First-principles data

crystal  symmetry  case  functional  remark  result
amorphous Ga2O3 (a-Ga2O3)  -  O atom (bonded to 3 Ga; 3.40 Å from the defect) at interstitial H (charge -1; as a hydroxyl; nearest metals Ga at 2.4 Å, Ga at 2.5 Å, Ga at 2.7 Å, Ga at 3.3 Å and Ga at 3.3 Å)  LAK on r2SCAN geometries  such values missed their lab check; a learned potential made the glass; metals trap two of the electrons; includes a lasting rearrangement of the glass  ¹⁷O quadrupole coupling C_Q (eQV_zz/h) 5.77 MHz
gas-phase dissociative ionization e⁻ + PhCF3 → Ph⁺ + CF3 + 2 e⁻  -  parent molecule: trifluoromethylbenzene  CCSD(T)//ωB97X-D3(BJ)  -  Eth (thermochemical, 0 K) 12.99 eV
substitutional Cu on an Ni site at the coincidence interface between Pnma NiSi(010) and Ta-terminated WC-type TaN(0001)  -  Γ = 1/1.42 atoms/nm², 5:19 interface supercell, twisted by 7.4°, TaN lattice strained 3.5% and -3%  r²SCAN  this method missed its lab check; an idealized interface, with no sites tried inside the TaN; the host has moments that may be an artifact; the conductor would break within itself first  change in Griffith work of interfacial separation per solute atom (Rice-Wang, negative if embrittling), solute on the NiSi fracture surface -0.24 eV; shift in the work of separation per unit interface area due to segregation, for cleavage leaving the solute on NiSi -0.03 J m⁻²
monoclinic ScAl7N8  Cm, no. 8  Pd(Al) defect, ordered compound, not a random alloy, Wyckoff site 2a, 4 × N at d_avg = 1.91 Å  DD-RSH-CAM  less sure for a partly filled d or f shell  E(2+/1+) - E_VBM 0.86 eV; E_CBM - E(2+/1+) 5.15 eV; E(1+/0) - E_VBM 1.52 eV; E_CBM - E(1+/0) 4.49 eV; E(0/1-) - E_VBM 2.57 eV; E_CBM - E(0/1-) 3.43 eV
cubic HfN  Fm-3m, no. 225  C(i) defect, another low-energy site, C kicks out an N and takes its site, C next to 1 N, host N displaced off lattice sites, 0.01 Å from the nearest ideal N site  r2SCAN+rVV10 on rescaled r2SCAN geometries  not checked against measurements  E − E_ref (no ZPE, ref. = most stable site in r2SCAN, with C adjacent to 6 Hf + 1 N and host N moved off-lattice) 0.03 eV
N replacing O, plus added H, near the interface of an amorphous HfO2 layer on amorphous InGaZn4O7  -  at a depth of 0.5 Å in amorphous InGaZn4O7 from interface 1  TASK  one site in one model; the glass itself may hold the carrier; the passivant doesn't stay bonded at the defect; a nearby site is lower; a lower state of another sort isn't counted; includes a wider rearrangement of the stack; its depth differs with its charge; the same calculation in HSE06 missed its lab check  ε(+6/+4) − E_VBM, a-InGaZn4O7 0.24 eV
bare Co(0001)  -  N atom (in C6H14N; bonded to 2 C, and to 2 Co of the surface) of the adsorbed product of the step SiH3(NiPr2) → SiH3* + NiPr2*, coverage 1.19 per nm²  r2SCAN+rVV10  the product may have lower forms  N–C bond length 1.49 Å; distance from adsorbate N to the bonded surface Co atom 2.03 Å; height relative to the topmost heavy atom of the surface before adsorption 1.8 Å
amorphous phase of InGaZnO4 (270 K/ps quench)  -  In atom (neighbours O at 2.05, 2.06, 2.10, 2.21 and 2.22 Å; nearest metal Ga at 3.30 Å; 6.01 Å from the defect) at an O vacancy holding one H (charge 0; as H on metal; the missing O was bonded to 2 In and 1 Ga; nearest metals In at 2.0 Å, In at 2.1 Å, Ga at 2.2 Å, Ga at 3.4 Å and In at 3.5 Å)  r²SCAN  a learned potential made the glass; the structure isn't a minimum in HSE06; this form is never the stable one in HSE06  integrated s spin density within the atom's PAW sphere 0.001 electrons; np↑ − np↓ within the atomic PAW sphere 0.002 electrons; d-orbital spin population in the atom's PAW sphere 0.001 electrons
reaction Rh(EtCp)(CO)2* → Rh(CO)2* + (EtCp)* on Rh(111) precovered with 7.6 CO per nm²  -  cell cross-section 1.57 nm^2  harmonic transition-state theory on RPBE//rev-vdW-DF2  any barrier to entering the layer is left out; only an estimate, as no saddle converged; may be too fast, as any rise to the separated fragments isn't counted  common logarithm of the reaction probability per surface collision from the gas phase at 300 °C, layer blocking not included -20.5
wet-etch step in which HF in water breaks the Mo-O bond of the MoO3 cluster model MoO2(OH)-OMoO2OH  -  pathway other than the lowest located, new ligand first coordinates at the metal center, 6 additional waters treated explicitly, 1 molar etchant  PBE0-D3(BJ)/SMD//B3LYP-D4  this method missed its lab check; the metal has fewer neighbors than in many solids, so may react far more easily than its film; the metal may hold too few waters; ωB97M-V's barriers on metals are below measured ones; forms with a further bridge, which can be much lower, were left out  Gibbs free energy barrier at 25 °C (largest rise from the reactants or any preceding minimum) 38.9 kJ mol⁻¹
GaN  -  Fe(Ga)-Sc(Ga) pair, charge +1, spin 2, about C1 symmetry, nucleus: Ga with 4 N at 1.93 to 2.01 Å, 3.15 Å from the atom with the most spin  PBEsol on HSE06 geometries  the isotropic part lacks core polarization  Fermi contact term for ⁶⁹Ga 12.4 MHz; ⁶⁹Ga anisotropic hyperfine parameter b (A∥ = a + 2b) -0.39 MHz
amorphous mixed oxide of indium, gallium and zinc in the atomic proportions 10:1:1  -  In atom (bonded to 5 O; 3.54 Å from the defect) (the lower in coupling of 2 such) at an O vacancy (charge 0; the missing O was bonded to 3 In and 1 Ga; nearest metals Ga at 1.7 Å, In at 1.9 Å, In at 2.4 Å, In at 2.9 Å and In at 3.5 Å)  LAK on r2SCAN geometries  such values missed their lab check, which had only other elements; a learned potential made the glass  ¹¹⁵In nuclear quadrupole coupling constant (C_Q) -349 MHz
In-Zn-O in the amorphous phase (In:Zn at. ratio 1:1)  -  O atom (bonded to 2 In and 2 Zn; 2.89 Å from the defect) at an O vacancy (charge 0; the missing O was bonded to 1 In and 2 Zn; nearest metals Zn at 1.4 Å, Zn at 1.7 Å, In at 1.9 Å, Zn at 3.4 Å and Zn at 3.5 Å)  r²SCAN  not checked against measurements; a learned potential made the glass; with the core hole its sign may differ  O 1s BE shift (initial state only) vs. mean O BE of the defect-free film 0.25 eV; initial-state O 1s core-level binding energy shift relative to the same atom in the defect-free structure 0.06 eV
clean Cu(111) surface  -  C atom (in C11H10Co2O5; bonded to O and Co, and to Cu of the surface; C-O 1.16 Å, C-Co 1.76 Å, C-surface Cu 2.19 Å; one of 2 alike) of the adsorbed product of the step CCTBA → CO* + C11H10Co2O5* (CCTBA dissociates at its Co-C bond), at a coverage of 1.14/nm²  PBEsol ΔSCF on r2SCAN+rVV10 geometries  not checked against measurements; the product may have lower forms  core-level C 1s binding-energy shift (relative to C bonded to O and Co in gaseous CCTBA, a mean over 6 such atoms, after adding the adsorbate-free surface's work function) -2.31 eV
orthorhombic RhSi  Pnma, no. 62  Ca(Rh) defect, Δμi ≤ 0 and vacancy E_f ≥ 0 as the only bounds on the rich limits, no limits from other compounds  PBEsol on r2SCAN geometries  not checked against measurements  solution energy of Ca under Rh-rich conditions, relative to bulk Ca 3.44 eV; solution energy of Ca under Si-rich conditions, relative to bulk Ca 1.67 eV
c-In2O3  -  Y(In) defect, on In bonded to 6 O at 2.19 Å on average, magnetization 1 μB per cell at charge +1 and 0 μB per cell at charge 0  DD-r2SCAN  the host also self-traps holes; such values missed their lab check  vertical absorption energy for exciting a valence band electron to the defect at charge +1 1.97 eV
interstitial hydrogen near the GeO2/Ge(111) heterointerface  -  host a-GeO2, depth from interface 1: 2.2 Å, bonded neighbors: 1 O at q = +1, 1 O at q = -1  HSE  one site in one model; a metastable level; the H stays a proton, with its electrons on the stack's own atoms; this method missed its lab check  defect level (0/-1) above EV of germanium 0.50 eV; CTL (0/-1) depth below the Ge CBM 0.16 eV; ε(0/-1) − E_VBM, a-GeO2 3.86 eV; energy from the 0/-1 transition level up to the amorphous GeO2 CBM 1.32 eV
vapor-phase ligand metathesis of HfH3(CH3O) with BH3 giving HfH4 and BH2OCH3  -  -  collision-limit rate theory on PBE0-D3(BJ)//ωB97X-D3(BJ)  not checked against measurements; no saddle was found, and the real rate may be far lower; the pair may be trapped as a complex  log10 k∞ at 100 °C (upper limit, k∞ in cm³ molecule⁻¹ s⁻¹) -19.0; log10 k∞ at 200 °C (upper limit, k∞ in cm³ molecule⁻¹ s⁻¹) -16.9; log10 k∞ at 300 °C (upper limit, k∞ in cm³ molecule⁻¹ s⁻¹) -15.6; log10 k∞ at 400 °C (upper limit, k∞ in cm³ molecule⁻¹ s⁻¹) -14.7
BN  F-43m  vanadium (V, which isn't a vacancy) on B's site, charge +1, spin 1/2, about D2d symmetry, nucleus: B with 4 N at 1.53 to 1.57 Å, 2.63 Å from the atom with the most spin, mean of 8 alike  HSE  -  nuclear quadrupole coupling constant of ¹¹B -0.44 MHz; asymmetry of the EFG tensor 0.61; Voronoi spin population of the atom 0.008 electrons; PAW-sphere s spin population of the atom 0.002 electrons; Np↑ − Np↓ in the atom's PAW sphere 0.005 electrons
Si0.5Ge0.5(100)-(2×1):H (one H per dimer atom)  -  etch step (*Ge)2(*SiH)Ge• + IF5(g) → (*Ge)2(*SiH)GeF + IF4(g) (the dangling bond taking F from IF5), supercell cross-section 1.22 nm²  RPBE//r2SCAN+rVV10  r2SCAN+rVV10 missed its lab check on barriers; a barrierless path may exist; one random arrangement of the alloy; semilocal DFT tends to lower or remove radicals' barriers  E_act (adsorbed reactants → TS) -0.11 eV; transition-state energy relative to the separated reactants 0.07 eV
reaction Si3H8* → SiH3SiH2* + SiH3* on Si-terminated C54-TiSi2(111) precovered with 3.9 (Cp) per nm²  -  cell cross-section 1.82 nm^2  r2SCAN+rVV10//rev-vdW-DF2  the same calculation in rev-vdW-DF2 missed its lab check on clean surfaces' barriers; the layer has a lower arrangement that the search missed; the saddle has no imaginary mode on a rigid slab; the layer rearranges into a higher form than its reference, and a lower one may exist; DFT didn't follow the whole path; it binds differently on the clean surface; the clean surface's cell may differ in width  change in apparent activation energy relative to the clean surface, both measured from the gas phase 2.55 eV
CuCl(110) surface  -  ligand transfer Cl* + CH3COOH → CH3COO* + HCl, which hands CH3COO to a top Cu atom (originally bonded to 3 Cl), 1.60 nm^2 surface supercell  ωB97M-V//r2SCAN+rVV10  r2SCAN+rVV10 missed its lab check on barriers; no saddle was found; the ligand ends on another atom; the product has a lower form; the whole slab distorted, so it may not be the real surface  E(TS) − E(adsorbed state) 1.85 eV
electron-induced heterolytic cleavage MoO2Cl2(AsH3) → MoOCl2(AsH3)⁺ + O⁻ in the gas phase  -  -  CCSD(T)//ωB97X-D3(BJ)  not checked against measurements; some of this molecule's thresholds have a large triples correction  Eth (thermochemical, 0 K) 11.78 eV
monoclinic HfO2  -  W(Hf)-H(i) pair, charge 0, spin 1/2, about C1 symmetry, nucleus: Hf with 7 O at 2.04 to 2.26 Å, 3.34 Å from the atom with the most spin  HSE  hardly checked against measurements for such a metal; the isotropic part lacks core polarization  Hf-177 isotropic HFCC 9.27 MHz; dipolar ¹⁷⁷Hf hyperfine coupling constant T (A∥ = a_iso + 2T) -0.29 MHz
SiO2(101) surface (α-cristobalite) bearing 4.9 OH/nm² as single silanols  -  reaction O-Mn(C5H5)* + N2H4 → O-Mn(NHNH2)* + CpH (co-reactant's ligand exchange; following O-H* + MnCp2 → O-Mn(C5H5)* + CpH; the grafted Mn is bonded to one O and one OH of the surface), periodic surface cell, 1.63 nm²  rev-vdW-DF2//r2SCAN+rVV10  not checked against measurements; other bonds change too; the reference surface isn't in its lowest form  reaction energy from separated reactants to separated products 0.29 eV; E(adsorbed products) − E(separated reactants), before desorption -0.58 eV; energy of desorption of the gaseous product 0.87 eV
the reaction Ta(CH3)3Cl2* → Ta(CH3)2Cl2* + CH3* on Al-terminated Al3Ta(110) precovered with 17.9 Ta per nm²  -  1.4 nm² cell  r2SCAN+rVV10//rev-vdW-DF2  the same calculation in rev-vdW-DF2 missed its lab check on clean surfaces' barriers; it binds differently on the clean surface; DFT didn't follow the whole path; the clean surface's value is doubtful; further bonds break past the saddle  change in apparent activation energy relative to the clean surface, both measured from the gas phase -5.81 eV
CH3CH(CH3)CH3 adsorbed on Al-terminated D023-ZrAl3(110)  -  -  optB88-vdW//rev-vdW-DF2  the same calculation in rev-vdW-DF2 missed its lab check  E_ads (negative if bound) -0.43 eV; reaction energy of formation from gaseous CH4 and gaseous H2 1.47 eV
rhombohedral perovskite LaAlO3  -  N(O)-H(i) pair, net charge 0 e  r²SCAN  such values missed their lab check, which had only other elements  Al 2p ΔBE (initial state, defective minus perfect crystal, 2-atom average at 2.0 Å from the defect center) -0.11 eV; La 3d ΔBE (initial state, defective minus perfect crystal, 2-atom average at 2.6 Å from the defect center) -0.01 eV; La 3d ΔBE (initial state, defective minus perfect crystal, 2-atom average at 2.9 Å from the defect center) -0.10 eV; La 3d binding energy shift relative to defect-free bulk in the initial-state approximation (single atom 4.8 Å from the defect centre) -0.08 eV
a shorted capacitor of polar (Pca21) ZrO2 (001) between Ti-ended TiN(111) electrodes  -  8 cation planes thick, rock-salt TiN strained to fit the film, abrupt single-domain model, polarization counted from cubic fluorite, with 1/2 O removed for each outermost cation at its top interface  TASK on r2SCAN+rVV10 geometries  not checked against measurements; a band edge is near the Fermi level in r2SCAN+rVV10, so carriers may spill into the film; electrons in the film probably pin an interface's barrier; such voltages were far off in lab checks, mostly with the wrong sign  (φn^top − φn^bottom)/e at zero displacement field -0.33 V
reaction CuI(g) + SiH2Cl2(g) → Cu(SiHCl2)(g) + HI(g)  -  -  r2SCAN-D4//ωB97X-D3(BJ)  not checked against measurements; the saddle lies below the separated products  H(TS) − H(separated reactants) at 298 K on the singlet (S = 0) surface 18.9 kJ mol⁻¹
IrCp(CO)2 adsorbed on Ir(111) precovered with 5.0 O per nm²  -  1.61 nm² cell  r2SCAN+rVV10//rev-vdW-DF2  the same calculation in rev-vdW-DF2 missed its lab check on clean surfaces; an adsorbate's ring lies on the surface, and has nearly left its metal  E_ads (negative if bound) -3.48 eV; coverage-induced change in adsorption energy from the clean surface (positive if weaker) 0.60 eV
non-crystalline Al2SiO5  -  reaction Si-O + H2 → Si-H + H-O of one molecule with one Si-O bond, one site chosen for a low-lying TS, bond length 1.57 Å, attacked Si neighbors: 4 O, leaving O neighbors: 1 Si + 1 Al, Si–O–Al angle: 121°  r2SCAN+rVV10  a learned potential made the glass; other bonds change too; the attacked bond doesn't fully break  ΔE_ZPE at the TS (vs. free gas + empty glass) 0.15 eV